Calculated properties

With HSE, we obtain for the (010) facet of orthorhombic InPd$_4$Sb$_3$ (Imm2) (5.6 Å thick) a work function Φ of 4.8 eV.
Calculations on the (110) facet of cubic MnRhSb (F$\bar{4}$3m) (4.2 Å thick) with vdW-DF2 yield a work function Φ of 4.6 eV.
Calculations on the (100) surface of Zr4TiIn3 (I4/mmm) (10.8 Å film) with r2SCAN+SOC yield a work function Φ of 3.9 eV.
With GGA-PBEsol, we obtain for a thin film exposing the (010) face of Sc$_3$Ta$_2$NbC$_6$ (~14 Å thick ({11-20} of the parent hexagonal lattice)) a work function Φ of 3.8 eV.
With r2SCAN+D3(BJ)-ATM, we obtain for the (10$\bar{1}$1) facet of trigonal La$_2$Pd$_6$Sn (P$\bar{3}$m1) (7.7 Å thick) a work function Φ of 2.8 eV.
With GGA-PBEsol, we obtain for the (001) facet of cubic NiSbTe (P2$_1$3) (12.5 Å thick) a work function Φ of 4.6 eV.
With r²SCAN, we obtain for the (001) facet of tetragonal RuPd$_2$NiGe$_2$ (P4$_2$/nmc) (6.4 Å thick) a work function Φ of 4.6 eV.
With MS-B86bl, we obtain for a thin film exposing the (10$\bar{1}$0) face of YbAuSb (~8 Å thick, outermost Au replaced by Ag) a work function Φ of 4.0 eV.
With r²SCAN, we obtain for the (11$\bar{2}$0) facet of hexagonal ScPdGa (P$\bar{6}$m2) (6.5 Å thick) a work function Φ of 4.4 eV.
With r2SCAN+SOC, we obtain for the (110) surface of Ti4TaRu5 (P4/mmm) (8.7 Å film) a work function Φ of 4.6 eV.
Calculations on the (10$\bar{1}$0) facet of hexagonal Y$_2$Zn$_6$Ge$_3$ (P$\bar{6}$2m) (6.5 Å thick) with SG4 yield a work function Φ of 3.6 eV.
Calculations on the (0001) surface of PuCl3 (P63/m) (4.2 Å film) with MVS (remark: doubtful) yield a work function Φ of 4.6 eV.